DFT results

Crystal & Theory & W-Br bond distance to the departing ligand in the reactant complex [angstrom] & Total Wiberg-Mayer bond order to the leaving ligand & Relaxed stretching force constant of the bond being broken [N/m] & net charge on the dissociating ligand in the undissociated reactant from Bader analysis [e] & Electronic dissociation energy to unrelaxed fragments [kJ mol⁻¹] \\
\hline
gas-phase reaction W(NtBu)2Br2 → W(NtBu)2Br + Br & PBE0-D3(BJ) & 2.430 & 0.83 & 222 & -0.52 & 422 \\